First-principles data

| formula | symmetry | system | theory | remark | result |
|---|---|---|---|---|---|
| bare MgO(100) surface | - | ligand transfer O* + WOF4 → O-WOF3* + F*, which hands F to a top Mg atom (originally bonded to 5 O), 1.41 nm² cell | RPBE//r2SCAN+rVV10 | not checked against measurements; a higher saddle may lie on the way; the saddle may be that of another motion | activation barrier (from the adsorbed state) 1.86 eV; transition-state energy (relative to the separated reactants) 0.58 eV; reverse barrier 0.06 eV |
| otherwise clean, 2×1-reconstructed (001) face of silicon with rebonded steps of type SB | - | reaction CH3* + H* → CH4(g) (recombinative desorption) at the two atoms of the upper terrace's last dimer (Si-CH3 and Si-H), 4.73 nm² cell | RPBE//r2SCAN+rVV10 | not checked against measurements; other bonds change too; the steps were kept buckled, though a level form with spins is lower in some methods | reaction energy (to the separated products) 1.26 eV |
| wurtzite gallium mononitride | P6₃mc | (B_Ga–Li_Ga) defect complex, net spin 1 μB at charge -1 and 0 μB at charge -2 | DD-r2SCAN | such values missed their lab check | relaxation energy (charge -1, from the geometry of charge -2) 0.78 eV; Huang Rhys factor (charge -1, from the geometry of charge -2) 16; effective phonon energy (charge -1, along the -1/-2 configuration coordinate) 43 meV; relaxation energy (charge -2, from the geometry of charge -1) 0.89 eV; Huang Rhys factor (charge -2, from the geometry of charge -1) 17; effective phonon energy (charge -2, along the -1/-2 configuration coordinate) 48 meV |
| alpha-Al₂O₃ (0001) bearing 15.3 bridging OH per nm², with 10.2 OH per nm² replaced by Br | - | removal of one surface atom as AlBr3(g), 1.37 nm² cell | r2SCAN+rVV10 | not checked against measurements; a rebuilt layer, which a real surface needn't reach; an upper bound | removal energy (at the easiest site found, with any ligands taken from the surface) 1.23 eV |
| reaction SiCH3* → CH3* + Si* on Si-terminated NbSi2(10-12) precovered with 9.8 C per nm² | - | 1.53 nm² cell | rev-vdW-DF2 | this method missed its lab check on clean surfaces' barriers; the surface itself rearranges; the layer rearranges into a lower form than its reference; the layer has a lower arrangement that the search missed; counts from the reactant's rearranged layer; the top may be too high, as its layer is in a higher form than the reactant's; the search may have missed a lower arrangement of the layer; may include a further rebuilding of the surface; the layer is metastable | activation barrier from the adsorbed reactant 1.80 eV |
| amorphous indium gallium oxide with an atomic In:Ga ratio of 1:1 | - | O vacancy holding one H (charge 0; as H on metal; the missing O was bonded to 3 In and 1 Ga; nearest metals Ga at 2.1 Å, In at 2.5 Å, In at 2.7 Å, In at 3.2 Å and In at 3.2 Å) | LAK on r2SCAN geometries | not checked against measurements; a learned potential made the glass; this form is never the stable one in HSE06 | standard deviation of the whole ESR pattern from In, Ga and H hyperfine splittings 754.0 mT; standard deviation of the whole ESR pattern from In, Ga and H hyperfine splittings (without the nucleus that adds most) 10.3 mT; participation ratio of the spin (as a share of a cell of about 180 atoms) 0.022 |
| B-diniobium pentoxide | C2/c | Arᵢ center, with the pure elements as reservoirs | r2SCAN with HSE06 band edges | a lower state may be missing; not checked against measurements | formation energy with Fermi level in mid gap 4.77 eV; most stable charge with Fermi level in mid gap 0.00 e |
| zinc-blende indium monophosphide | - | Pᵢ center, net spin 0 μB at charge +1 and 1 μB at charge 0 | HSE06 hybrid DFT | other motions may carry the capture; one vibration describes it poorly; from an extrapolated curve; such barriers missed their lab check, and real ones can be far lower | Marcus capture barrier (hole capture at charge 0) 0.00 eV |
| uncharged aqueous species [Ga(C₂H₃O₂)₃(H₂O)₃] | - | octahedral, singlet, ligand bound by 3 carboxyl O; ligand, in any protonation state: acetate | B3LYP-D4/C-PCM with no outer waters | - | shortest bond length from Ga to the ligand's carboxyl O 1.967 Å; longest bond length from Ga to the ligand's carboxyl O 1.978 Å; shortest bond length from Ga to water 2.028 Å; longest bond length from Ga to water 2.037 Å |
| clean Ru(0001) surface | - | band of the bend of CH bonded to two C and Co (mixed with the C-C stretch of CH bonded to two C and Co; the highest in wavenumber of 6 such; 2 modes per cell) at the reacting site after the step CoCp(CO)2 → Co(C5H5)(CO)* + CO*, 1.0 nm² cell | rev-vdW-DF2 | such values missed their lab check in r2SCAN+rVV10; the product may have lower forms | harmonic wavenumber (intensity-weighted mean) 1400 cm-1 |
| amorphous indium zinc oxide with an atomic In:Zn ratio of 1:1 | - | In atom (bonded to 5 O; 3.23 Å from the defect) at interstitial H (charge -1; as a hydroxyl; nearest metals Zn at 2.5 Å, Zn at 2.6 Å, Zn at 2.7 Å, In at 2.9 Å and Zn at 3.2 Å) | r2SCAN meta-GGA | not checked against measurements; a learned potential made the glass; it may ionize in a larger cell; metals trap two of the electrons, and in HSE06 such forms are almost never as stable as charge +1; without the cell's charged background, about 0.2 eV higher per unit of positive charge; with the core hole its sign may differ | initial-state In 1s binding-energy shift (relative to its element's mean in the defect-free film) 0.00 eV; initial-state In 1s binding-energy shift (relative to the same atom without the defect) 0.02 eV |
| GaAs(110) slab whose top Ga atoms each carry one OH and whose top As atoms each carry one H | - | recoil ejection of Ga(OH) from the surface, kick along the outward normal to the group Ga(OH) as a whole, which has 3 Ga-As bonds to the surface and whose Ga lies 1.94 Å below the highest atom, 1.35 nm² cell at 0 K | HSE06 on r2SCAN geometries | not checked against measurements | frozen-atom removal energy (to take neutral Ga(OH) far away with every atom frozen) 4.30 eV |
| Zr-N bond breaking by aqueous HCl etchant on surface-oxidized Zr nitride (surface cluster model Zr(OH)₃-NHZr(OH)₃) | - | 3 further explicit waters, etchant at 1 mol/L, its parts already together, a path on which the metal first binds the new group | ωB97M-V/SMD//B3LYP-D4 | this method missed its lab check; the metal has fewer neighbors than in many solids, so may react far more easily than its film; the metal may hold too few waters; ωB97M-V's barriers on metals are below measured ones; forms with a further bridge, which can be much lower, were left out | Gibbs energy barrier at 25 °C (largest rise from the reactants or any minimum reached first) 47.9 kJ/mol; log10 of the Eyring rate per bond in s⁻¹ (25 °C, 1 mol/L of preassociated etchant) 4.4 |
| ZrB₂ (zirconium boride) | P6/mmm | vacancy-mediated migration of Ir, on Zr's site, paired with a vacancy of Zr | r2SCAN meta-GGA | - | Bader charge of Ir (in the lowest state) -0.13 e; magnetic moment of Ir (in the lowest state) 0 μB; relaxation volume (in the lowest state) -8.3 Å³; shortest Ir-B distance (in the lowest state) 2.35 Å; shortest Ir-Zr distance (in the lowest state) 2.99 Å |
| the reaction HCOOH* → HCO* + OH* on Mo(110) precovered with 10.7 CO per nm² | - | 1.12 nm² cell | r2SCAN+rVV10//rev-vdW-DF2 | the same calculation in rev-vdW-DF2 missed its lab check on clean surfaces' barriers; the barrier may be too high, as the path starts above the reactants' lowest state | activation barrier from the adsorbed reactant 0.76 eV; reverse activation barrier from the separately adsorbed products 2.06 eV; energy of the transition state less that on the clean surface, both relative to the gas 1.41 eV |
| luzonite Ga3AlAs4 | P-43m | Ni on Al's site, an ordered alloy | r2SCAN with HSE06 band edges | a charge may not be stable; this method missed its lab check | lowest stable charge -2 e |